Calculations on N absorbed interstitially below the stepped Mo(321) surface (the most weakly bound atom of an adsorbed layer of 5.4 N atoms/nm² (3 per cell), with the others left on the surface, most stable site up to 2.15 Å deep) with rev-vdW-DF2 yield a ν$_{min}$(N) (lowest of 3 modes, fixed host) of 458 cm⁻¹, a ν$_{mid}$(N) (middle of 3 modes, fixed host) of 475 cm⁻¹ and a frequency ν of the stiffest of the three localized N modes with the host held fixed of 691 cm⁻¹.
Calculations on the gas-phase ligand exchange SiH2(CH3)2 + BH3 → SiH3CH3 + BH2CH3 with ωB97X-D3(BJ) yield a Si–C bond distance (reacting bond, first reactant) of 1.87 Å, a Mayer bond order of the first reactant's reacting silicon–carbon bond of 1.10, a Si partial charge in the first reactant (Hirshfeld scheme) of 0.34 e, a second reactant's reacting B–H bond length of 1.20 Å, a MBO(B–H) for the reacting bond in the second reactant of 0.98 and a net atomic charge of B in the second reactant from Hirshfeld analysis of 0.18 e.